GGA-PBEsol gives GeSiO4 (Cmmm) (at 9 GPa) (remark: without LO-TO splitting) an ω_max(Γ) of 922 1/cm.
HSE06 hybrid DFT predicts that magnesium zinc oxide (Mg2ZnO3) (I4/mmm) has a calculated smallest direct gap of 5.186 eV.
r2SCAN+rVV10 gives RuCoAl (Cmcm) (-0.8% biaxial strain in the (001) plane) a net spin moment of 0.9 μ_B/atom.
HSE06 hybrid DFT predicts that intermetallic ZrNbMoCu (F-43m) has a lowest optical phonon frequency at Γ (imaginary shown as negative) of 158.1 1/cm.